Computed values

We ran DD-r2SCAN on vanadium (V, which isn't a vacancy) on Ga's site in zinc-blende GaAs (F-43m) (in its lowest form at each charge) and found that its Ω_rel for q = -1 with EF at the valence-band maximum is 4.7 Å^3, its relaxation volume at charge -1, Fermi level at the bottom of the conduction band is -13.5 Å^3, its ∂E^f/∂ε_biax, (001) plane, tensile ε > 0, q = -1, EF = VBM is -25 meV/%, its strain sensitivity of the defect formation energy under [110] uniaxial tensile stress, signed minimum over orientations (q = -1, Fermi level at VBM) is -26 meV/% and its upper limit over orientations of the formation energy vs. tensile strain slope, uniaxial stress along [110], charge -1, Fermi energy at the valence band edge is 1 meV/%.
When F on the O site neighboring an O vacancy defect (F_O–Vac_O) in wurtzite BeO (P63mc, no. 186) (in its lowest form at each charge) is calculated with DFT-r2SCAN (remark: not checked against measurements), the relaxation volume of the defect with charge 0 is 1.7 Å^3, the slope of the defect formation energy versus biaxial strain in the (001) plane (tensile positive) for charge state 0 is -66 meV/%, the minimum ∂E_form/∂ε over orientations, uniaxial tension along [100] with lateral relaxation, charge state 0 is -69 meV/% and the rate of change of the formation energy with uniaxial-stress tensile strain along [100], q = 0, highest value over orientations is 39 meV/%.
When Al on the Hf site neighboring W on the Hf site (Al_Hf–W_Hf) in baddeleyite-type HfO2 (in its lowest form at each charge) is calculated with DD-r2SCAN (remark: not checked against measurements), the Ω_rel for q = +1 with EF at the valence-band maximum is -9.9 Å^3, the relaxation volume at charge +1, Fermi level at the bottom of the conduction band is -8.7 Å^3, the ∂E^f/∂ε_biax, (001) plane, tensile ε > 0, q = +1, EF = VBM is 320 meV/% and the slope of defect formation energy vs. tensile strain, uniaxial stress along [100], charge +1, Fermi level at the valence band edge is 108 meV/%.
We ran DFT-r2SCAN on Ti on the Hf site neighboring a Hf vacancy defect (Ti_Hf–Vac_Hf) in tetragonal HfSiO4 (I41/amd, no. 141) (in its lowest form at each charge) (remark: not checked against measurements) and found that its relaxation volume of the defect with charge 0 is -3.9 Å^3, its slope of the defect formation energy versus biaxial strain in the (001) plane (tensile positive) for charge state 0 is 130 meV/%, its minimum ∂E_form/∂ε over orientations, uniaxial tension along [100] with lateral relaxation, charge state 0 is 62 meV/% and its rate of change of the formation energy with uniaxial-stress tensile strain along [100], q = 0, highest value over orientations is 62 meV/%.